Computed values

When an O atom (bonded to 2 In and 1 Ga; 3.30 Å from the defect) at an O vacancy (charge 0; the missing O was bonded to 1 In, 1 Ga and 2 Zn; nearest metals In at 1.5 Å, Ga at 1.8 Å, Zn at 2.2 Å, Zn at 2.7 Å and Ga at 3.5 Å) in amorphous InGaZnO$_{4}$ cooled from the melt at 3 K/ps is calculated with r²SCAN (remark: such values missed their lab check; a learned potential made the glass; includes a lasting rearrangement of the glass), the ¹⁷O quadrupole coupling constant (C_Q) is 3.75 MHz and the EFG asymmetry parameter η is 0.32.
We ran r²SCAN on an O atom (bonded to 1 In, 2 Ga and 1 Zn at 1.82 to 2.30 Å) in amorphous InGaZnO_x (In/Ga/Zn molar ratio 2/2/1) (defect-free, quenched sample 4) (remark: such values missed their lab check; a learned potential made the glass) and found that its ¹⁷O quadrupole coupling constant (C_Q) is -3.65 MHz and its EFG asymmetry parameter η is 0.64.
We ran r²SCAN on an O atom (bonded to 1 Ga and 3 Zn at 1.83 to 2.07 Å) in amorphous In-Ga-Zn oxide (In:Ga:Zn = 3:1:2) (defect-free, quenched sample 4) (remark: such values missed their lab check; a learned potential made the glass; the sign means little, as η is near 1) and found that its ¹⁷O quadrupole coupling constant (C_Q) is 2.38 MHz and its EFG asymmetry parameter η is 0.95.
When an O atom (bonded to 2 In and 2 Zn at 1.92 to 2.18 Å) (the lower in coupling of 2 such) in a-InZnO (In:Zn = 1:3) (defect-free, quenched sample 1) is calculated with HSE06 on r2SCAN geometries (remark: such values missed their lab check; a learned potential made the glass; the sign means little, as η is near 1), the ¹⁷O quadrupole coupling constant (C_Q) is 1.08 MHz.
When an O atom (bonded to 1 In, 1 Ga and 1 Zn; 3.33 Å from the defect) at an O vacancy (charge 0; the missing O was bonded to 2 In and 1 Ga; nearest metals In at 1.6 Å, In at 1.8 Å, In at 2.7 Å, Ga at 2.8 Å and Ga at 3.4 Å) in amorphous InGaZnO_x (In/Ga/Zn molar ratio 2/1/1) is calculated with HSE06 on r2SCAN geometries (remark: such values missed their lab check; a learned potential made the glass), the ¹⁷O quadrupole coupling constant (C_Q) is 5.94 MHz.
When an O atom (bonded to 1 In, 1 Ga and 1 Zn at 1.81 to 2.25 Å) in amorphous InGaZnO_x (In/Ga/Zn molar ratio 1/2/1) (defect-free, quenched sample 3) is calculated with r²SCAN (remark: such values missed their lab check; a learned potential made the glass; the sign means little, as η is near 1), the ¹⁷O quadrupole coupling constant (C_Q) is 4.22 MHz and the EFG asymmetry parameter η is 0.99.
We ran LAK on r2SCAN geometries on an O atom (bonded to 1 In and 2 Ga at 1.82 to 2.28 Å) in a-InGaO (In:Ga = 1:1) (defect-free, quenched sample 4) (remark: such values missed their lab check; a learned potential made the glass) and found that its ¹⁷O quadrupole coupling constant (C_Q) is 5.51 MHz.
When an O atom (bonded to 2 Ga and 1 Zn at 1.84 to 1.97 Å) in amorphous InGaZnO_x (In/Ga/Zn molar ratio 1/1/2) (defect-free, quenched sample 6) is calculated with LAK on r2SCAN geometries (remark: such values missed their lab check; a learned potential made the glass), the ¹⁷O quadrupole coupling constant (C_Q) is 5.40 MHz.